HSE06 + one-dimensional multiphonon theory run on silicon-I, substitutional Zn (Zn_{Si}), M_tot = 1 μ_B at q = -1, M_tot = 0 μ_B at q = -2 (remark: the carrier changes its orbital on the way; this level is far from its measurements; other routes probably dominate; such values missed their lab check badly, and real capture can be far faster) finished: direct multiphonon capture cross-section at 300 K (electron capture at charge -1) = 2.1e-19 cm², direct multiphonon capture cross-section at 150 K (electron capture at charge -1) = 9.9e-21 cm², direct multiphonon capture cross-section at 450 K (electron capture at charge -1) = 1e-18 cm², direct multiphonon capture coefficient at 300 K (electron capture at charge -1) = 4.4e-12 cm³/s, activation energy of the capture cross-section near 300 K (electron capture at charge -1) = 0.11 eV